Q: What does HSE06 ΔSCF on r2SCAN geometries give for a Ga atom (neighbours O at 1.80, 1.82 and 1.86 Å; H at 1.69 Å; nearest metal Ga at 3.15 Å; 1.69 Å from the defect) at an O vacancy holding one H (charge -1; as H on metal; the missing O was bonded to 3 In and 1 Ga; nearest metals Zn at 1.4 Å, In at 1.8 Å, In at 2.3 Å, Ga at 3.0 Å and Ga at 3.5 Å) in underdense amorphous InGaZnO4 of density 5.53 g/cm³ (remark: not checked against measurements; a learned potential made the glass; metals trap two of the electrons, and in HSE06 such forms are almost never as stable as charge +1; includes a lasting rearrangement of the glass; without the cell's charged background, about 0.2 eV higher per unit of positive charge)?
A: The ΔBE(Ga 2p) relative to the Ga mean in the defect-free film is 0.07 eV.